Calculated properties

Q: What does HSE06 hybrid DFT give for B substituting for C close to the interface of SiO2 with the polar 4H-SiC surfaces (6.4 Å into the 4H-SiC from interface 1, the Si face, (0001), of 4H-SiC against SiO2) (remark: one site in one model; shallow levels aren't counted)?
A: The stable charge with the Fermi level at the VBM of 4H-SiC is 1 e and the stable charge with the Fermi level at the CBM of 4H-SiC is -1 e.